Calculations on monoclinic Cs₂NpBr₄Cl₂ (space group C2/m) with r²SCAN+rVV10 shifted to the HSE06 gap yield a refractive index at 36° from [001] at a wavelength of 589 nm of 1.81, a refractive index at 589 nm for light polarized at 35° to a of 1.85 and a n (E ∥ b, λ = 589 nm) of 1.86. With r²SCAN shifted to the HSE06 gap with spin–orbit coupling, we obtain for RbPaSeS2 (space group P4/mmm) an index of refraction at 589 nm for light polarized perpendicular to the c-axis of 2.84 and a n (E ∥ c, λ = 589 nm) of 2.97. Calculations on monoclinic Er₂OBr₃ (space group C2/m) with r²SCAN+rVV10 shifted to the HSE06 gap yield a refractive index at 589 nm for light polarized at 10° to a of 2.05, a n (E ∥ b, λ = 589 nm) of 2.45 and an index of refraction at 589 nm almost perpendicular to the ab-plane of 2.58. With r²SCAN+rVV10 shifted to the HSE06 gap, we obtain for monoclinic Pb₂ZnO₂Cl₂ (space group C2/m) a n(589 nm, E ⊥ ab) of 2.21, a n (E ∥ b, λ = 589 nm) of 2.26 and a refractive index along the a axis at 589 nm of 2.27. Calculations on monoclinic C₁₂H₁₂Cl₂N₂Zn (space group P2₁/m) with r²SCAN+rVV10 shifted to the HSE06 gap yield a refractive index at 589 nm for light polarized at 20° to a of 1.60, a refractive index at 39° from [001] at a wavelength of 589 nm of 1.91 and a n (E ∥ b, λ = 589 nm) of 2.06. With r²SCAN+rVV10 shifted to the HSE06 gap, we obtain for orthorhombic Hg₃Nb₂(SO₄)F₁₀ (space group Fdd2) a refractive index along the a axis at 589 nm of 2.11, a n (E ∥ b, λ = 589 nm) of 2.12 and a n (E ∥ c, λ = 589 nm) of 1.80. Calculations on monoclinic NaYBr₄ (space group P2/m) with r²SCAN+rVV10 shifted to the HSE06 gap yield a refractive index at 589 nm for light polarized at 31° to a of 1.82, a n (E ∥ b, λ = 589 nm) of 1.86 and a refractive index at 30° from [001] at a wavelength of 589 nm of 1.89. Calculations on triclinic Au(AsF₆)₂ (space group P1̄) with r²SCAN+rVV10 shifted to the HSE06 gap yield a refractive index at 38° from [001] at a wavelength of 589 nm of 1.50, an index of refraction at 30° to the b-axis for a wavelength of 589 nm of 1.57 and a refractive index at 53° from [001] at a wavelength of 589 nm of 1.58. With r²SCAN+rVV10 shifted to the HSE06 gap, we obtain for tetragonal Rb₃TlI₄ (space group I4/mmm) an index of refraction at 589 nm for light polarized perpendicular to the c-axis of 1.94 and a n (E ∥ c, λ = 589 nm) of 1.92. With r²SCAN+U shifted to the HSE06 gap, we obtain for triclinic Co₂MnV₃(PO₄)₆ (space group P1) a refractive index at 589 nm for light polarized at 53° to a of 1.59, a refractive index at 589 nm for light polarized at 39° to a of 1.75 and a refractive index at 38° from [001] at a wavelength of 589 nm of 1.82. With r²SCAN+rVV10 shifted to the HSE06 gap, we obtain for triclinic C₂H₇O₂N₃ (space group P1̄) a refractive index at 589 nm for light polarized at 40° to a of 1.53, a refractive index at 35° from [001] at a wavelength of 589 nm of 1.75 and an index of refraction at 27° to the b-axis for a wavelength of 589 nm of 1.84. With r²SCAN+rVV10 shifted to the HSE06 gap, we obtain for monoclinic Na₃Sc₂SbTe₆ (space group C2/m) a n(589 nm, E ⊥ ab) of 3.18, a n (E ∥ b, λ = 589 nm) of 4.29 and a refractive index along the a axis at 589 nm of 4.32. With r²SCAN shifted to the HSE06 gap, we obtain for monoclinic FrCr₃S₅ (space group C2/m) a refractive index along the a axis at 589 nm of 3.18, a n(589 nm, E ⊥ ab) of 3.30 and a n (E ∥ b, λ = 589 nm) of 3.50. With r²SCAN+rVV10 shifted to the HSE06 gap, we obtain for triclinic C₄₀H₂₈MnN₂O₆ (space group P1̄) a refractive index at 589 nm for light polarized at 37° to a of 1.64, a refractive index at 34° from [001] at a wavelength of 589 nm of 1.98 and an index of refraction at 18° to the b-axis for a wavelength of 589 nm of 2.29. With r²SCAN shifted to the HSE06 gap, we obtain for monoclinic NaHfO(AsO₄) (space group C2/c) a n (λ = 589 nm, E nearly ⊥ bc) of 1.74, a n (E ∥ b, λ = 589 nm) of 1.77 and a refractive index at 3° from [001] at a wavelength of 589 nm of 1.87. Calculations on orthorhombic Cs₂AgCaBr₅ (space group Cmc2₁) with r²SCAN+rVV10 shifted to the HSE06 gap yield a refractive index along the a axis at 589 nm of 1.80, a n (E ∥ b, λ = 589 nm) of 1.78 and a n (E ∥ c, λ = 589 nm) of 1.79.